Calculated properties

r²SCAN predicts that ClCu3ErO8Se2 in Pmmn, no. 59 (300 K) has a phonon frequency below which 50% of the heat is carried for a grain size of 100 nm of 90 1/cm and a phonon frequency below which 90% of the heat is carried for a grain size of 100 nm of 330 1/cm. r²SCAN+U predicts that BiMnO3 in C2/c, no. 15 (600 K) has a phonon frequency below which 50% of the heat is carried for a grain size of 100 nm of 53 1/cm and a phonon frequency below which 90% of the heat is carried for a grain size of 100 nm of 325 1/cm. r²SCAN predicts that Li4O7P2 in P-1, no. 2 (300 K) has a phonon frequency below which 50% of the heat is carried for a grain size of 100 nm of 74 1/cm and a phonon frequency below which 90% of the heat is carried for a grain size of 100 nm of 180 1/cm. r²SCAN predicts that Cu3SSe3Ta in R3m, no. 160 (300 K) has a phonon frequency below which 50% of the heat is carried for a grain size of 100 nm of 45 1/cm and a phonon frequency below which 90% of the heat is carried for a grain size of 100 nm of 73 1/cm. r²SCAN gives InIrMgZr in F-43m, no. 216 (300 K) a phonon frequency below which 50% of the heat is carried for a grain size of 100 nm of 67 1/cm and a phonon frequency below which 90% of the heat is carried for a grain size of 100 nm of 139 1/cm. r²SCAN+rVV10 predicts that HO3PSn in Cc, no. 9 (300 K) has a phonon frequency below which 50% of the heat is carried for a grain size of 100 nm of 43 1/cm and a phonon frequency below which 90% of the heat is carried for a grain size of 100 nm of 133 1/cm. r²SCAN predicts that NaLi3GeO4 in I41/a (at 300 K) has a phonon frequency below which 50% of the heat is carried for a grain size of 100 nm of 56 1/cm and a phonon frequency below which 90% of the heat is carried for a grain size of 100 nm of 143 1/cm. r²SCAN+rVV10 gives C8H4CuN4NiS4 in P4_2/mmc, no. 131 (300 K) a phonon frequency below which 50% of the heat is carried for a grain size of 100 nm of 62 1/cm and a phonon frequency below which 90% of the heat is carried for a grain size of 100 nm of 216 1/cm. r²SCAN gives Sr4AlTaO8 in Cmmm (at 600 K) a phonon frequency below which 50% of the heat is carried for a grain size of 100 nm of 81 1/cm and a phonon frequency below which 90% of the heat is carried for a grain size of 100 nm of 419 1/cm. r²SCAN+rVV10 gives YPS4 in P-1 (at 600 K) a phonon frequency below which 50% of the heat is carried for a grain size of 100 nm of 41 1/cm and a phonon frequency below which 90% of the heat is carried for a grain size of 100 nm of 161 1/cm. r²SCAN+rVV10 gives AuIn5Te8 in C2, no. 5 (600 K) a phonon frequency below which 50% of the heat is carried for a grain size of 100 nm of 22 1/cm and a phonon frequency below which 90% of the heat is carried for a grain size of 100 nm of 59 1/cm. r²SCAN predicts that alpha-Ce2S3 in Pnma (at 600 K) has a phonon frequency below which 50% of the heat is carried for a grain size of 100 nm of 57 1/cm and a phonon frequency below which 90% of the heat is carried for a grain size of 100 nm of 132 1/cm. r²SCAN gives F2O2Sr2 in C2/m, no. 12 (300 K) a phonon frequency below which 50% of the heat is carried for a grain size of 100 nm of 87 1/cm and a phonon frequency below which 90% of the heat is carried for a grain size of 100 nm of 174 1/cm. r²SCAN+rVV10 predicts that BaCaZnBi2 in Cmc21 (at 300 K) has a phonon frequency below which 50% of the heat is carried for a grain size of 100 nm of 44 1/cm and a phonon frequency below which 90% of the heat is carried for a grain size of 100 nm of 108 1/cm. r²SCAN+rVV10 predicts that CaSeSrTe in R3m, no. 160 (300 K) has a phonon frequency below which 50% of the heat is carried for a grain size of 100 nm of 67 1/cm and a phonon frequency below which 90% of the heat is carried for a grain size of 100 nm of 116 1/cm. r²SCAN+rVV10 gives CdAlSbTe in R3m (at 300 K) a phonon frequency below which 50% of the heat is carried for a grain size of 100 nm of 57 1/cm and a phonon frequency below which 90% of the heat is carried for a grain size of 100 nm of 104 1/cm.